Simulation summary

We ran r2SCAN+rVV10 on r2SCAN geometries on cleavage through a sheet of Rh on Ir sites in the (111) plane of Ir (space group Fm-3m) (3.91 Rh per nm² or 1 per 4 primitive cells of the plane, neutral cell, cut between atomic planes 2.22 Å apart) (remark: not checked against measurements) and found that its Griffith work of fracture after relaxation (both fracture surfaces together) is 5.87 J m⁻².
When cleavage fracture on (110) planes in orthorhombic HfSi₂ (space group Cmcm, no. 63) (C49 structure, axes c < a < b, cut between atomic planes 0.70 Å apart, with Si outermost on both sides, reconstructed in a cell of 3.64 × 15.05 Å) is calculated with r2SCAN (remark: not checked against measurements; r2SCAN probably overstates the clean faces' magnetism; may depend on the slab's thickness; the slab may have begun to change phase, so it may depend on the thickness), the work of cleavage into two relaxed surfaces with the energetically most favourable structure found at the r2SCAN level is 3.63 J m⁻².
We ran PBEsol on rescaled r2SCAN geometries on cleavage fracture on (111) planes in cubic BeSe (space group F-43m, no. 216) (separated into stepped faces in a 7.31 Å by 7.31 Å, 60° simulation cell) (remark: not checked against measurements; may depend on the slab's thickness) and found that its work of cleavage into two relaxed surfaces with the energetically most favourable structure found at the r2SCAN level is 1.647 J m⁻².
When cleavage fracture on (10-10) planes in hexagonal Cd (space group P6₃/mmc, no. 194) (interlayer spacing 1.71 Å at the cleavage plane, 2.96 Å × 11.61 Å reconstruction cell) is calculated with r2SCAN (remark: not checked against measurements; may depend on the slab's thickness), the work of cleavage into two relaxed surfaces with the energetically most favourable structure found at the r2SCAN level is 1.147 J m⁻².
We ran r2SCAN+rVV10 on r2SCAN geometries on cleavage through a sheet of Se on Rh sites in the (111) plane of Rh (space group Fm-3m) (4.0 Se per nm² or 1 per 4 primitive cells of the plane, neutral cell, cut between atomic planes 2.19 Å apart) (remark: not checked against measurements; r2SCAN probably overstates the clean faces' magnetism) and found that its Griffith work of fracture after relaxation (both fracture surfaces together) is 3.94 J m⁻².
When cleavage fracture on (10-10) planes in hexagonal ZnS (space group P6₃mc, no. 186) (wurtzite-type, cleavage plane between layers spaced 2.20 Å apart, exposing zinc and sulfur on each face) is calculated with HSE06 on r2SCAN geometries (remark: not checked against measurements), the relaxed work of separation W_sep in the 1×1 surface cell (both surfaces combined) is 0.867 J m⁻².
When decohesion at a (0001) layer of zinc atoms substituting for ruthenium in hexagonal Ru (space group P6₃/mmc, no. 194) (3.95 Zn atoms/nm² (1 per 4 primitive surface cells), charge-neutral supercell, cleaved between atomic layers 2.13 Å apart) is calculated with PBEsol on rescaled r2SCAN geometries (remark: not checked against measurements; may be of another magnetic state), the Griffith work of fracture after relaxation (both fracture surfaces together) is 5.26 J m⁻².
We ran r2SCAN+rVV10 on r2SCAN geometries on cleavage fracture on (0001) planes in hexagonal Ti₂AlC (space group P6₃/mmc, no. 194) (MAX phase, cleaved between atomic planes 2.28 Å apart, Ti-terminated on one side and Al-terminated on the other) (remark: not checked against measurements; r2SCAN probably overstates the clean faces' magnetism) and found that its relaxed work of separation W_sep in the 1×1 surface cell (both surfaces combined) is 4.28 J m⁻², its sum of the unrelaxed surface energies of the two cleavage faces (γ_1 + γ_2) is 4.31 J m⁻² and its σ_max of the rigid traction–separation curve (estimated at the r²SCAN peak position) is 27.5 GPa.
When cleavage fracture on (100) planes in cubic ZnTe (space group F-43m, no. 216) (stepped cut, 6.12 × 6.12 Å cell) is calculated with HSE06 on r2SCAN geometries (remark: not checked against measurements; the clean faces are a reconstruction, which may need heat to form; may depend on the slab's thickness), the work of cleavage into two relaxed surfaces with the energetically most favourable structure found at the r2SCAN level is 0.826 J m⁻².
We ran r2SCAN+rVV10 on r2SCAN geometries on cleavage fracture on (111) planes in cubic FeAl (space group Pm-3m, no. 221) (complementary Fe- and Al-terminated surfaces, initial interplanar distance 0.82 Å at the cleavage plane) (remark: not checked against measurements) and found that its relaxed work of separation W_sep in the 1×1 surface cell (both surfaces combined) is 7.11 J m⁻², its sum of the unrelaxed surface energies of the two cleavage faces (γ_1 + γ_2) is 7.40 J m⁻² and its σ_max of the rigid traction–separation curve (estimated at the r²SCAN peak position) is 40.9 GPa.
We ran r2SCAN+rVV10 on r2SCAN geometries on cleavage fracture on (111) planes in cubic BeTe (space group F-43m, no. 216) (separated into stepped faces in a 8.01 Å by 8.01 Å, 60° simulation cell) (remark: not checked against measurements; may depend on the slab's thickness) and found that its work of cleavage into two relaxed surfaces with the energetically most favourable structure found at the r2SCAN level is 1.501 J m⁻².
We ran r2SCAN+rVV10 on r2SCAN geometries on cleavage fracture on (110) planes in tetragonal Pt₂Si (space group I4/mmm, no. 139) (complementary Pt- and Si-terminated surfaces, initial interplanar distance 1.39 Å at the cleavage plane) (remark: not checked against measurements) and found that its relaxed work of separation W_sep in the 1×1 surface cell (both surfaces combined) is 4.76 J m⁻², its sum of the unrelaxed surface energies of the two cleavage faces (γ_1 + γ_2) is 4.98 J m⁻² and its σ_max of the rigid traction–separation curve (estimated at the r²SCAN peak position) is 33.0 GPa.